Computed values

wurtzite ZnO in P63mc, vacancy of O next to a vacancy of Zn, charge +1, spin 1/2, about C1 symmetry, nucleus: Zn with 4 O at 1.93 to 1.99 Å, 1.99 Å from the atom with the most spin by DFT-HSE06 (remark: the isotropic part lacks core polarization) => smallest-magnitude principal value of the ⁶⁷Zn hyperfine tensor -17.9 MHz, principal component of A(⁶⁷Zn) with the second-largest absolute value -18.8 MHz, ⁶⁷Zn HFC tensor eigenvalue of greatest magnitude -24.2 MHz
monoclinic InGaZnO4 in P2/m, #10, Si_Ga–Li_Zn center, Ga and Zn ordered in rows, charge +1, spin 1/2, about C1 symmetry, nucleus: Zn with 4 O at 1.97 to 2.03 Å, 2.03 Å from the atom with the most spin by DFT-HSE06 (remark: the isotropic part lacks core polarization) => smallest-magnitude principal value of the ⁶⁷Zn hyperfine tensor -12.8 MHz, principal component of A(⁶⁷Zn) with the second-largest absolute value -13.1 MHz, ⁶⁷Zn HFC tensor eigenvalue of greatest magnitude -15.2 MHz